Computed values

- monoclinic HfO2 (space group P21/c), S on O's site next to S on O's site, charge -1, spin 1/2, on the O site with 3 Hf at a mean 2.08 Å and the O site with 3 Hf at a mean 2.08 Å, about C1 symmetry, nucleus: S with 4 Hf at 2.43 to 2.89 Å and 4 O at 2.65 to 2.74 Å, part of the defect, 2.45 Å from the atom with the most spin: PBEsol on HSE06 geometries (remark: the isotropic part lacks core polarization) ³³S Fermi contact hyperfine coupling -1.19 MHz, ³³S anisotropic hf interaction constant b (A_parallel = a_iso + 2b) 0.18 MHz